With r2SCAN+rVV10, we obtain for H2 adsorbed on amorphous WO3 with 4.1 OH per nm² (a model of tungsten's native oxide), carrying the product of MoF6 → MoF5* + F* (1.46 nm² cell) (remark: not checked against measurements; one patch of a glass that a learned potential made; the precursor's own reaction is doubtful) a molecular adsorption energy (negative if bound) of -0.12 eV.

Calculations on tricarbonyl(trimethylenemethane)ruthenium adsorbed on a full inhibitor layer of 1-octanethiol (bound by OctSH → C8H17S* + ½ H2; 5.6 per nm²) on bare TiN(100) (1.78 nm² cell) with optB88-vdW//r2SCAN+rVV10 (remark: not checked against measurements) yield a molecular adsorption energy (negative if bound) of -0.42 eV.

With RPBE//r2SCAN+rVV10, we obtain for H2 adsorbed on a full inhibitor layer of butylphosphonic acid (bound by BuPO3H2 → PC4H10O3* + H*; 3.8 per nm²) on bare C54-TiSi2(001) (1.57 nm² cell) (remark: r2SCAN+rVV10 missed its lab check on layers' densities and losses; the slab has a lower form) a molecular adsorption energy (negative if bound) of 0.17 eV.

Calculations on Mo(CO)6 adsorbed on a full inhibitor layer of N,N-dimethylaniline (bound by PhNMe2 → C8H10N* + ½ H2; 2.0 per nm²), less one molecule per cell, on bare Mo(110) surface (1.54 nm² cell) with r2SCAN+rVV10 (remark: not checked against measurements; the adsorbed molecule has taken so much charge that it has all but reacted) yield a molecular adsorption energy (negative if bound) of -5.54 eV.

With rev-vdW-DF2//r2SCAN+rVV10, we obtain for MoCl5 adsorbed on a full inhibitor layer of aniline (bound by aniline + OH* → C6H6N* + H2O; 4.6 per nm²) on hydroxylated monoclinic HfO2(-111), with 2.3 terminal OH and 2.3 bridging OH per nm² (1.31 nm² cell) (remark: not checked against measurements) a molecular adsorption energy (negative if bound) of -0.55 eV.

With r2SCAN+rVV10, we obtain for bis(ethylcyclopentadienyl)ruthenium adsorbed on a full inhibitor layer of 1,3-diisopropylimidazol-2-ylidene (bound by IiPr → IiPr*; 1.3 per nm²), less one molecule per cell, on bare Cu(111) (1.48 nm² cell) (remark: not checked against measurements) a molecular adsorption energy (negative if bound) of -1.22 eV.

Calculations on bis(ethylcyclopentadienyl)manganese adsorbed on bare Ru(0001) surface (1.01 nm² cell) with r2SCAN+rVV10 (remark: crowded by its periodic images; the adsorbed molecule has a nearly broken bond; the gas's spin state is unsure) yield a molecular adsorption energy (negative if bound) of -4.54 eV.

Calculations on H2O adsorbed on a full inhibitor layer of butanethiol (bound by BuSH → C4H9S* + ½ H2; 6.1 per nm²) on bare W(110) surface (1.48 nm² cell) with r2SCAN+rVV10 (remark: this method missed its lab check on layers' densities and losses; includes a rearrangement of the surface) yield a molecular adsorption energy (negative if bound) of -0.06 eV.

Calculations on MoCl5 adsorbed on a full inhibitor layer of 2,2,6,6-tetramethyl-3,5-heptanedione (enol) (bound by Hthd + OH* → C11H19O2* + H2O; 1.8 per nm²), less one molecule per cell, on amorphous Al2O3 with 7.2 OH per nm² (1.11 nm² cell) with rev-vdW-DF2//r2SCAN+rVV10 (remark: not checked against measurements; energies may be too low, as the slab itself rearranged; one patch of a glass that a learned potential made; the slab has a lower form) yield a molecular adsorption energy (negative if bound) of -1.85 eV.

Calculations on H2 adsorbed on β-Si3N4(0001) with 6.0 OH and 6.0 NH per nm², carrying the product of O-H* + Mo(NMe2)4 → O-Mo(NMe2)3* + HNMe2 (1.50 nm² cell) with ωB97M-V//r2SCAN+rVV10 (remark: not checked against measurements; a bond of the adsorbed molecule is much longer than in the gas; the precursor's own reaction is doubtful; the slab has a lower form) yield a molecular adsorption energy (negative if bound) of 0.26 eV.

Calculations on tetrakis(ethylmethylamido)hafnium adsorbed on hydrogen-terminated silicon (110) surface with one H atom on each topmost Si (1.25 nm² cell) with HSE06-D3(BJ)//r2SCAN+rVV10 (remark: not checked against measurements; crowded by its periodic images) yield a molecular adsorption energy (negative if bound) of -0.89 eV.

Calculations on bis(ethylcyclopentadienyl)ruthenium adsorbed on a full inhibitor layer of trimethoxy(propyl)silane (bound by Si(nPr)(OMe)3 → SiC6H15O3* + ½ H2; 1.4 per nm²), less one molecule per cell, on bare Co(0001) surface (1.47 nm² cell) with r2SCAN+rVV10 (remark: not checked against measurements) yield a molecular adsorption energy (negative if bound) of -1.23 eV.

Calculations on H2 adsorbed on hydroxylated monoclinic ZrO2(-111), with 4.5 bridging OH per nm², carrying the product of Ru(chd)(CO)3 → Ru(chd)(CO)2* + CO (1.33 nm² cell) with ωB97M-V//r2SCAN+rVV10 (remark: not checked against measurements) yield a molecular adsorption energy (negative if bound) of -0.14 eV.

Calculations on tricarbonyl(trimethylenemethane)ruthenium adsorbed on a full inhibitor layer of 3-hexyne (bound by hexyne + H* → C6H11*; 2.8 per nm²) on wurtzite CoO(0001) with 5.7 bridging OH per nm² (a model of cobalt's native oxide) (1.40 nm² cell) with HSE06-D3(BJ)//r2SCAN+rVV10 (remark: not checked against measurements) yield a molecular adsorption energy (negative if bound) of -0.37 eV.

Calculations on bis(ethylcyclopentadienyl)ruthenium adsorbed on Ge(100) (2×1) reconstructed surface with every dimer atom capped by one H (1.28 nm² cell) with optB88-vdW//r2SCAN+rVV10 (remark: not checked against measurements) yield a molecular adsorption energy (negative if bound) of -0.86 eV.

With ωB97M-V//r2SCAN+rVV10, we obtain for tetrakis(ethylmethylamido)hafnium adsorbed on α-cristobalite SiO2(101) with a surface Si-H density of 4.9 nm⁻² (1.63 nm² cell) (remark: not checked against measurements) a molecular adsorption energy (negative if bound) of -0.79 eV.

With r2SCAN+rVV10, we obtain for H2 adsorbed on amorphous Ta2O5 surface with an OH density of 4.7 nm⁻² and chemisorbed O-MoH(C5H5)2* formed when MoCp2H2 reacts at O-H* and releases H2 (1.27 nm² cell) (remark: not checked against measurements; one patch of a glass that a learned potential made; the precursor's own reaction is doubtful; the slab has a lower form) a molecular adsorption energy (negative if bound) of -0.08 eV.

With RPBE//r2SCAN+rVV10, we obtain for bis(dimethylamino)dimethylsilane adsorbed on bare TaN(100), cubic phase, distorted (1.54 nm² cell) (remark: not checked against measurements; a structure isn't fully relaxed; its electronic state is in doubt; the ideal slab's distortion is peculiar to this cell) a molecular adsorption energy (negative if bound) of 0.36 eV.